DFT results

formula; symmetry; theory; remark; result
La6GeSi2Br3; C2/m; r²SCAN+rVV10; -; "electrons per atom (filled shells, Ge 4p) 3.0; band centre from the Fermi level (filled shells, Ge 4p) -1.53 eV; electrons per atom (filled shells, Si 3p) 3.0; band centre from the Fermi level (filled shells, Si 3p) -1.53 eV; electrons per atom (filled shells, Br 4p) 5.2; band centre from the Fermi level (filled shells, Br 4p) -6.14 eV"
SnInNi3S2; R-3m; r2SCAN; -; "plasma frequency 3.61 eV; rms Fermi velocity 3.57 ×10⁵ m/s; resistivity times mean free path 15.3 ×10⁻¹⁶ Ω m²; lowest plasma frequency 3.15 eV; highest plasma frequency 3.82 eV; resistivity times mean free path along best axis 13.6 ×10⁻¹⁶ Ω m²"
Mn4MoZr; F-43m; r2SCAN; -; "nearest neighbours (Mn–Mn) 2.52 Å; nearest neighbours (Mo–Mn) 2.96 Å; nearest neighbours (Zr–Mn) 2.96 Å"
Ru2CaAsP; I4mm; r2SCAN; -; resistivity times mean free path along worst axis 23.5 ×10⁻¹⁶ Ω m²
GaPt5Zr; P4/mmm; r2SCAN; -; states at the Fermi level 0.27 per eV per atom
Ta2Co3Ru3; Pmmm; r2SCAN; -; bulk modulus 229 GPa
Al2Fe5SiB2; Pm; r2SCAN; -; volume 10.1 Å³/atom
SrNi2In; Pmma; r2SCAN; -; "shear modulus 31.5 GPa; Young's modulus 80.0 GPa; Poisson ratio 0.27; density 6.67 g/cm³; hydrostatic bulk modulus 55.4 GPa; universal anisotropy index 1.6"
Pt2WV; Cmmm; r2SCAN; -; mean spins with what they induce (V) 1 μB
LaSnSi; Cmcm; r2SCAN; metallic, and in good metals electrons carry most of the heat; "bulk over shear modulus 1.85; longitudinal sound speed 4.39 km/s; transverse sound speed 2.46 km/s; mean sound speed 2.74 km/s; Debye temperature 272 K; minimum lattice thermal conductivity 0.58 W/(m K)"
Fe4OF6; C2/c; r²SCAN+U shifted to the HSE06 gap; -; "refractive index at long wavelengths 1.66; electronic permittivity 2.74; refractive index at 589 nm 1.68; birefringence at long wavelengths 0.017; birefringence at 589 nm 0.018; Abbe number 40"
AlNaCs2P2; Ibam; r²SCAN + SOC; -; "valence spin splitting 0.00 meV; valence spin splitting coefficient α 0.00 eV Å; conduction spin splitting 0.00 meV; conduction spin splitting coefficient α 0.00 eV Å"
Tl2K2Te2S; C2/m; r²SCAN+rVV10; -; states at Fermi level with spin-orbit coupling 0.03 per eV per atom
Al9Ga2Zr4Si; Pmmm; r2SCAN; -; "mean Bader charge (Zr) 0.96 e; mean Bader charge (Ga) -0.76 e; mean Bader charge (Al) -0.11 e; mean Bader charge (Si) -1.34 e"
Ta3AuN; Cmcm; r2SCAN; -; "shear modulus 91.7 GPa; Young's modulus 245 GPa; Poisson ratio 0.33; density 16.6 g/cm³; hydrostatic bulk modulus 245 GPa; universal anisotropy index 0.45"
Ca2Pt4SnSb3; P-4m2; r2SCAN; -; "states at the Fermi level per eV per atom of its element (Ca 3d) 0.34; states at the Fermi level per eV per atom of its element (Pt 5d) 0.36; states at the Fermi level per eV per atom of its element (Sn 5s) 0.16; states at the Fermi level per eV per atom of its element (Sn 5p) 0.35; states at the Fermi level per eV per atom of its element (Sb 5s) 0.070; states at the Fermi level per eV per atom of its element (Sb 5p) 0.47"